Simulation summary

formula	space group	functional	result
Tl₂ZrF₆	P4₂/mnm	r2SCAN with spin–orbit coupling	valence spin splitting 0.00 meV; valence spin splitting coefficient α 0.00 eV Å; conduction spin splitting 0.00 meV; conduction spin splitting coefficient α 0.00 eV Å
Rb₇Au₅H₂	Immm	r2SCAN meta-GGA	absorption of a small sphere in water (400 to 700 nm) 4.2 μm²/μm³; absorption of a small sphere in water (700 to 1350 nm) 26 μm²/μm³